| compound | space group | system | functional | DOS within ~0.2 eV of EF [states/eV per atom] |
|---|---|---|---|---|
| α-RuI₃ | #148 | ultrathin sheet, 3 layers | optB88-vdW | 1.376 |
| Ni3Ge | - | (100) film, about 9 Å thick | DFT-PBEsol | 0.956 |